Calculated properties

formula  symmetry  system  functional  μ(Sb) [μB]  relaxation volume [Å3]  d_min(Sb-C) [Å]  d_min(Sb-Al) [Å]  d_min(Sb-V) [Å]
V2AlC  P63/mmc  Sb on V's site  r2SCAN  0  9.7  2.44  2.65  2.91